Computed values

compound	space group	case	theory	remark	result
TaNbN2	Pmma	+1% uniaxial strain along [010]	vdW-DF	-	electronic DOS in a window of about ±0.2 eV centered on the Fermi energy 0.181 states/eV per atom
TiAlO3	R3c	+3% uniaxial strain along [1-100], other dimensions held	GGA-PBEsol	-	⟨dNN⟩ 1.914 Å; shortest Ti–neighbor distance in the first coordination shell 2.015 Å; longest Ti–neighbour distance in the first coordination sphere 2.104 Å
Sr2ZrTiO6	I4/m, tetragonal	-	GGA-PBEsol	doubtful	electron effective mass 0.75 m_e
PbSi5Ge6	P3m1, trigonal	-2% uniaxial strain along [0001]	GGA-PBE	-	electronic DOS in a window of about ±0.4 eV centered on the Fermi energy 0.106 states/eV per atom; E_strain 3.020 meV per atom; uniaxial stress σ (positive in tension) -1.990 GPa
PbZrO3	P4mm, tetragonal	-1.5% biaxial strain in the (001) plane	GGA-PBE	-	perpendicular strain ε⊥ along the (001) normal 2.404 %
2H-WS2	P63/mmc, hexagonal	-2.25% uniaxial strain along [11-20]	SevenNet-l3i5+D3(BJ) (machine-learned potential)	-	lowest optical-branch frequency at the BZ center (negative for an imaginary mode) 19.59 cm⁻¹
InGa3Al2N6	Cm, monoclinic	-1% biaxial strain in the (001) plane	GGA-PBE	-	unit cell dimension a 11.85 Å; b lattice parameter 3.207 Å; c-axis length 7.766 Å; ρ 5.380 g cm⁻³; ⟨dNN⟩ 1.935 Å; shortest Ga–neighbor distance in the first coordination shell 1.925 Å
InB5As2Sb4	P3m1, trigonal	-	WC	-	electronic DOS in a window of about ±0.4 eV centered on the Fermi energy 0.104 states/eV per atom
ZnMn5Ir2	Amm2	-	LAK	-	electronic DOS in a window of about ±0.2 eV centered on the Fermi energy 0.721 states/eV per atom; spin polarization around the Fermi energy 1.69 %; largest local magnetic moment (spin contribution) 3.688 μ_B
Cu2Ag5In3	Pm	at 1.5 GPa	WC	-	electronic DOS in a window of about ±0.2 eV centered on the Fermi energy 0.306 states/eV per atom
Mn2NiMgAl4	Pmmm	-	GGA-PBE	-	ρ 4.436 g cm⁻³; ⟨dNN⟩ 2.609 Å; unit cell dimension a 2.828 Å; b lattice parameter 5.636 Å; c-axis length 7.064 Å; avg. NN distance at the Mg site (12 neighbors) 2.796 Å
Zr4S2Se3Te3	P3m1, trigonal	-	GGA-PBE	-	calculated band gap Eg 0.00 eV
TaWMo	Fmm2, orthorhombic	+1.5% biaxial strain in the (001) plane	GGA-PBE	-	V/N 16.9 Å^3/atom
Ga5AlN5As	Cm, monoclinic	-	SevenNet-l3i5 (machine-learned potential)	-	V/N 13.1 Å^3/atom
Zn3GeO4	R3m, rhombohedral	-	rev-vdW-DF2	-	heat of formation -1.39 eV per atom
SnSe	-	sheet, +2% biaxial strain in its plane	GGA-PBEsol	-	⟨dNN⟩ 2.680 Å; thickness d from the bottommost to the topmost atom 2.690 Å; shortest Sn–neighbor distance in the first coordination shell 2.680 Å